DFT results

compound; symmetry; system; functional; remark; result
HfZrO4; P-1; interstitial Ag, an ordered alloy; HSE06; this charge state isn't settled; distance from the Ag atom to its nearest neighbour, O (charge -2) 2.15 Å
monoclinic HfO2(-111) with hydroxyl coverages of 2.3 OH/nm² (terminal) and 2.3 OH/nm² (bridging); -; "reaction O-Hf(C5H5)(NMe2)2* + O → O-HfO(C5H5)(NMe2)* + NMe2 (ligand's substitution by a radical; following O-H* + HfCp(NMe2)3 → O-Hf(C5H5)(NMe2)2* + HNMe2; the grafted Hf is bonded to two O of the surface), lateral cell area of 1.31 nm²"; r2SCAN+rVV10; "not checked against measurements; other bonds change too"; reaction energy (from the separated reactants to the separated products) -2.64 eV